Simulation summary

Task: estimate the DFT (PBEsol) result for In3GaP4 (Pmm2).
Answer: lattice constant a 4.073 Å, lattice constant b 8.164 Å, lattice constant c 5.766 Å, density 4.660 g/cm³, mean distance to the nearest neighbour 2.452 Å and shortest distance from In to its first shell of neighbours 2.526 Å

Q: What does DFT (PBE) give for SrBeTiPb2 (P4/nmm) (-1.5% biaxial strain in the (001) plane) (remark: doubtful)?
A: The lattice constant a is 4.547 Å, the lattice constant c is 11.87 Å, the shortest distance from Pb to its first shell of neighbours is 2.543 Å, the longest distance from Pb to its first shell of neighbours is 2.744 Å and the strain normal to the (001) plane is 2.318 %.

Task: estimate the DFT (PBE) result for a two-dimensional crystal of MoS$_{2}$Se$_{2}$Sn.
Answer: lattice constant a 3.439 Å, lattice constant b 6.443 Å, mean distance to the nearest neighbour 2.501 Å and height between the outermost atoms 3.282 Å

Q: What does rev-vdW-DF2 give for MoReS$_{3}$Se (Pmm2) (-1.6% biaxial strain in the (010) plane)?
A: The lattice constant a is 3.109 Å, the lattice constant b is 12.64 Å, the lattice constant c is 5.443 Å, the density is 7.100 g/cm³, the mean distance to the nearest neighbour is 2.420 Å and the shortest distance from Se to its first shell of neighbours is 2.537 Å.

Task: estimate the DFT (PBEsol) result for Ca2TiGeN4 (I-4).
Answer: lattice constant a 5.374 Å, lattice constant c 7.588 Å, density 3.890 g/cm³ and mean distance to the nearest neighbour 2.011 Å

Q: What does DFT (PBEsol) give for Ni$_{3}$Ga intermetallic (Pm$\bar{3}$m)?
A: The lattice constant a is 3.530 Å, the density is 9.276 g/cm³ and the mean distance to the nearest neighbour is 2.496 Å.
When Ni3Ga (Pm-3m) is measured, a = 3.582 Å (ordered Cu3Au type).

Task: estimate the DFT (PBE) result for Cu$_{2}$O$_{4}$SiZn (P$\bar{3}$m1).
Answer: lattice constant a 2.951 Å, lattice constant c 11.81 Å, density 5.306 g/cm³ and mean distance to the nearest neighbour 1.873 Å

Q: What does DFT (PBEsol) give for Mg4SSeTe2 (P-42m) (under biaxial strain of -0.5% in the (001) plane)?
A: The lattice constant a is 6.099 Å, the lattice constant c is 6.116 Å, the density is 3.383 g/cm³, the mean distance to the nearest neighbour is 2.571 Å, the shortest distance from Mg to its first shell of neighbours is 2.494 Å and the longest distance from Mg to its first shell of neighbours is 2.750 Å.